First-principles data

When MgCu2SiS4 (I-42m) is calculated with PET-OMat-S (machine-learned potential), the incompressibility is 76 GPa.